{"formula": "Ga2Al3As4Sb", "sg": "Imm2", "xc": "r²SCAN-L", "electron effective mass m* [mₑ]": 0.10}
{"formula": "Cs2SiH6", "sg": "Fm-3m", "xc": "SCAN", "electron effective mass m* [mₑ]": 0.44}
{"formula": "TlCdF2Br", "sg": "P4mm", "xc": "EV93", "remark": "doubtful", "electron effective mass m* [mₑ]": 1.22}
{"formula": "TiMnIrSn", "sg": "F-43m", "xc": "r²SCAN+rVV10", "electron effective mass m* [mₑ]": 0.67}
{"formula": "MgHfN2", "sg": "P3m1", "xc": "DFT-r2SCAN", "remark": "doubtful", "electron effective mass m* [mₑ]": 0.78}
{"formula": "InGa2Te2Se", "sg": "Cm", "xc": "r²SCAN+D3(BJ)", "electron effective mass m* [mₑ]": 0.22}
{"formula": "BaAgInP2", "sg": "C2/m", "xc": "HSE12", "electron effective mass m* [mₑ]": 0.17}
{"formula": "Fr2HgF2Cl2", "sg": "I4/mmm", "xc": "HISS", "electron effective mass m* [mₑ]": 0.48}
{"formula": "Nb2Co2GaAs", "sg": "I-42d", "xc": "DFT-r2SCAN", "remark": "doubtful", "electron effective mass m* [mₑ]": 1.37}
{"formula": "Au2AsPO8", "sg": "C2", "xc": "PBEsol+D3(BJ)", "electron effective mass m* [mₑ]": 2.79}
{"formula": "ordered Rb0.5K0.5C", "sg": "Pnma", "xc": "rev-vdW-DF2", "electron effective mass m* [mₑ]": 1.32}
{"formula": "BeCd4S5", "sg": "I-4", "xc": "mTASK", "electron effective mass m* [mₑ]": 0.25}
{"formula": "SrGaTaO5", "sg": "C2/c", "xc": "DFT-PBEsol", "electron effective mass m* [mₑ]": 0.66}
{"formula": "Al5P2As3", "sg": "Imm2", "xc": "DFT-PBEsol", "remark": "doubtful", "electron effective mass m* [mₑ]": 0.31}
{"formula": "Cd5HgTe6", "sg": "C2", "xc": "DFT-PBEsol", "electron effective mass m* [mₑ]": 0.03}
{"formula": "PbGeSn4S4TeSe", "sg": "Cm", "xc": "DFT-PBEsol", "electron effective mass m* [mₑ]": 0.35}